DFT results

crystal  space group  case  method  result
orthorhombic ordered Rb0.5Li0.5Br  Cmcm  -  DD-r2SCANH with spin-orbit coupling  calculated band-gap energy 7.32 eV
hexagonal NaCs3HBr5  P63/m  -  r2SCAN+rVV10  enthalpy of formation -1.66 eV per atom
cubic CaBa2SeO6  Fm-3m  -  r²SCAN  magnetic moment per atom 0.00 μB/atom
trigonal Pt2BaRa3  P3m1  -  anisotropic Eliashberg theory in PBEsol  Tc obtained by solving the anisotropic Eliashberg equations 0.0 K
SrP  P-62m  -  r2SCAN+rVV10 with independent particles and HSE06's gap  independent-particle electronic dielectric constant 6.77; spread of the absorption onset energy E_onset between polarisations 0.14 eV; maximum theoretical power conversion efficiency (PCE) of a solar absorber layer 500 nm thick 12.6 %; optical absorption coefficient α at 589 nm 2.55 per μm
Pt3Pb2Te2  P-3m1  -  r2SCAN+rVV10  mass per unit volume 12.82 g/cc; E_hull (compound itself excluded from the hull) 55 meV per atom; cohesive energy 4.54 eV per atom; DOS(EF) 0.43 per eV per atom
alpha-silver gallium oxide  -  temperature: 300, doping: 20  r2SCAN's bands with HSE06's correction to the gap (with spin-orbit coupling)  calculated bandgap including spin-orbit coupling (negative if the bands overlap) 2.03 eV
tetragonal RhLiF4  I41md  -  r²SCAN  enthalpy of formation -2.29 eV per atom